Simulation summary

Task: estimate the r2SCAN+rVV10 result for the etch step (*CH2)SiF(CH3)2 + HCl(g) → *CH3 + SiClF(CH3)2(g) (HCl breaking the last Si-C back bond) on α-cristobalite SiO2(101) with 4.9 single silanols per nm² (1.63 nm² cell) (remark: not checked against measurements).
Answer: energy of adsorption before reaction (negative = favourable) -0.40 eV, reaction energy ΔEr (free reactants → free products) -0.66 eV, E(adsorbed products) − E(separated reactants) -1.09 eV and desorption energy of the gas-phase product 0.42 eV

Q: What does HSE06-D3(BJ)//r2SCAN+rVV10 with a CCSD(T) cluster correction give for the reaction GeH3SiH3(g) + H* → SiH3* + GeH4(g) (exchange with a surface group; the molecule's Si atom gives one of its own H atoms to the leaving group, and takes the surface's) at a surface Si atom on hydrogen-terminated Si(001)-2×1 surface (2.36 nm² cell) (remark: not checked against measurements)?
A: The pre-reaction adsorption energy (negative = energetically favorable) is -0.50 eV, the reaction energy after byproduct desorption, relative to the separated reactants is -0.24 eV, the ΔE_rxn from separated reactants to products still adsorbed on the surface is -0.41 eV and the desorption energy E_des of the gaseous product is 0.17 eV.